Calculated properties

formula; space group; case; method; remark; mean outward relaxation of the nearest neighbours around the defect [Å]; largest displacement of a host atom [Å]
NiCo₈; I4/mmm; neutral Ni_Co center (next to 10 Co and 2 Ni), 27-atom simulation cell; DFT (r2SCAN); -; 0.001; 0.008
AuLaOS; Cmme; neutral Vac_La center, 32-atom simulation cell; DFT (r2SCAN); -; 0.267; 0.267
AlFeRuTa; F4̄3m; neutral Vac_Fe center, 32-atom simulation cell; DFT (r2SCAN); -; -0.029; 0.043
Ga8P3As2Sb3; P3m1; neutral Sb-on-P antisite (site 3 of 3), 48-atom cell; DFT (r2SCAN); -; 0.194; 0.204
SnTi₂Mg; P4/mmm; neutral Vac_Mg center, 32-atom simulation cell; DFT (r2SCAN); -; -0.052; 0.073
SnPtHf₆; Pm3̄; neutral Sn_Pt center, 32-atom simulation cell; DFT (r2SCAN); -; 0.090; 0.095
Si₆C₅Ge; P4̄m2; neutral C_Si center (site 1 of 3), 48-atom simulation cell; DFT (r2SCAN); doubtful: the cells may differ in a second way, such as a distortion that only some of them made, so their differences needn't come from the stated change; -0.092; 0.496
ordered Sn₀.₂₅Si₀.₂₅Ge₀.₅; P4̄m2; neutral Sn_Si center, 32-atom simulation cell; DFT (r2SCAN); -; 0.162; 0.177
ordered Sn₀.₁Ge₀.₂Si₀.₇; P1; neutral Vac_Ge center (site 2 of 2), 30-atom simulation cell; DFT (r2SCAN); -; -0.344; 0.551
Zn₈SSeTe₆; Pmm2; neutral Vac_Zn center (next to 1 S, 1 Se and 2 Te), 32-atom simulation cell; DFT (r2SCAN); -; -0.045; 0.175
YNiZn11; P-1; neutral Zn vacancy (next to 2 Ni and 8 Zn), 26-atom cell; DFT (r2SCAN); -; -0.088; 0.137
Sr3Ta2TiO9; P-3m1; neutral Ti-on-Sr antisite (site 2 of 2), 45-atom cell; DFT (r2SCAN); -; 0.046; 0.388
Ba3Mn2CoO9; R3m; neutral O vacancy (site 1 of 3), 30-atom cell; DFT (PBEsol); -; 0.203; 0.204
Ag₂Ba₂SeTeF₂; P4mm; neutral Vac_Se center, 32-atom simulation cell; DFT (r2SCAN); -; -0.295; 0.300
Sn₃TeSe₃; P2₁/m; neutral Se_Sn center (next to 4 Se and 2 Te), 28-atom simulation cell; DFT (r2SCAN); -; 0.027; 0.249
Sn₃PbSe₄; Cmmm; neutral Vac_Pb center, 32-atom simulation cell; DFT (r2SCAN); -; 0.022; 0.141
SnTaHfS₆; P3m1; neutral Vac_Ta center, 36-atom simulation cell; r2SCAN+D3(BJ); -; 0.021; 0.134
Al₃N₂P; Cm; neutral Vac_N center (site 4 of 4), 36-atom simulation cell; DFT (r2SCAN); -; 0.186; 0.800
Ga₂VO₄; Imma; neutral Va_O center (next to 2 Ga and 2 V), 28-atom simulation cell; DFT (r2SCAN); -; -0.176; 0.253
Al₁₁Co; P3̄m1; neutral Vac_Al center (site 4 of 6), 48-atom simulation cell; DFT (PBEsol); -; -0.029; 0.065
PtCoFe₂B₂; Fmm2; neutral Vac_B center, 36-atom simulation cell; DFT (PBEsol); -; -0.009; 0.077
Pt₂Rh; I4/mmm; neutral Vac_Pt center, 27-atom simulation cell; DFT (r2SCAN); -; -0.074; 0.084
Ag5Cu3; Cm; neutral Cu vacancy (next to 8 Ag and 4 Cu), 32-atom cell; DFT (r2SCAN); -; -0.003; 0.029
AlIn₅PSb₅; P1; neutral Vac_In center (site 5 of 5), 36-atom simulation cell; DFT (r2SCAN); -; -0.457; 0.730
CoRu₃NbTi₃; Amm2; neutral Vac_Ti center (site 1 of 2), 32-atom simulation cell; DFT (r2SCAN); -; 0.044; 0.127
MoW₃SSe₇; Pm; neutral Vac_Se center (site 6 of 7), 24-atom simulation cell; r2SCAN+rVV10; -; -0.049; 0.061
Ru₃Ta; C2/m; neutral Vac_Ru center (site 3 of 3), 32-atom simulation cell; DFT (r2SCAN); -; -0.018; 0.096
TaNbW2Co12; Pmm2; neutral Co vacancy (site 2 of 8), 32-atom cell; DFT (r2SCAN); -; -0.019; 0.076
NbTi₄N₄; I4/m; neutral Vac_Ti center, 36-atom simulation cell; DFT (r2SCAN); -; 0.060; 0.090
Ag₅Pt₄; I4/mmm; neutral Ag_Pt center, 27-atom simulation cell; DFT (r2SCAN); -; 0.009; 0.046
InCo₄Mn; F4̄3m; neutral Co_Mn center, 24-atom simulation cell; DFT (r2SCAN); -; -0.011; 0.025
SnZn₃Pt₄Ca₂; P4̄m2; neutral Vac_Zn center (8-fold site), 30-atom simulation cell; DFT (r2SCAN); -; 0.008; 0.140